Calculated properties

Compound & Space group & Method & Remark & Result \\
\hline
K4 N8 U3 Zn1 & R-3m, #166 & r²SCAN & - & energy above hull 69 meV/atom; cohesive energy 4.63 eV/atom; density 6.69 g/cm³; formation energy with spin-orbit coupling -0.949 eV/atom \\
AuScSnTe$_3$ & No. 11 & r2SCAN+rVV10 & - & bulk over shear modulus 2.69; longitudinal sound speed 2.62 km/s; transverse sound speed 1.31 km/s; mean sound speed 1.46 km/s; Debye temperature 144 K; minimum lattice thermal conductivity 0.32 W/(m K) \\
InZrTaO$_6$ & No. 163 & r²SCAN & - & shear modulus 81.6 GPa; Young's modulus 212 GPa; Poisson ratio 0.30; density 7.17 g/cm³; hydrostatic bulk modulus 166 GPa; universal anisotropy index 0.30 \\
BaNdGaO4 & P212121 & r²SCAN & 4f levels left out & energy above hull 0.0 meV/atom; density 6.66 g/cm³ \\
C$_4$H$_{10}$Cl$_4$NbS$_2$ & No. 4 & r2SCAN+rVV10 & - & band centre from the valence band top (filled shells, Cl 3p) -3.73 eV \\
BeCdSn$_2$P$_4$ & No. 82 & r²SCAN & - & bulk over shear modulus 1.74; longitudinal sound speed 5.33 km/s; transverse sound speed 3.04 km/s; mean sound speed 3.38 km/s; Debye temperature 356 K; minimum lattice thermal conductivity 0.80 W/(m K) \\
KBa$_2$PuO$_6$ & No. 14 & r²SCAN & - & net moment 0.10 μB/atom \\
Ca$_2$PdSi & No. 11 & r²SCAN & - & plasma frequency 2.34 eV; rms Fermi velocity 4.38 ×10⁵ m/s; resistivity times mean free path 43.4 ×10⁻¹⁶ Ω m²; lowest plasma frequency 0.99 eV; highest plasma frequency 3.70 eV; resistivity times mean free path along best axis 18.9 ×10⁻¹⁶ Ω m² \\
NaMn$_3$(HPO$_4$)$_2$(PO$_4$) & No. 15 & r2SCAN+U & - & gap slope with pressure 12.5 meV/GPa; calculated gap slope with log volume -1.21 eV; calculated least direct gap slope with log volume -1.60 eV; log moment slope with log volume 0.03; hydrostatic bulk modulus 97.2 GPa \\
CaFeGaO4 & Cmcm & r2SCAN+U & - & mean Bader basin volume (Ca) 11.5 Å³; mean Bader basin volume (Fe) 9.9 Å³; mean Bader basin volume (Ga) 9.1 Å³; mean Bader basin volume (O) 15.1 Å³ \\
C5H5CoN5O3 & P-1 & r2SCAN+rVV10 shifted to the HSE06 gap & - & refractive index at long wavelengths 1.91; electronic permittivity 3.64; refractive index at 589 nm 2.01; birefringence at long wavelengths 0.586; birefringence at 589 nm 0.672; onset of direct absorption at 1 per μm 2.71 eV \\
RbCaPuBr$_6$ & No. 163 & r2SCAN+U & - & other spins edge below the valence band top 1.17 eV; other spins edge above the conduction band bottom 1.71 eV \\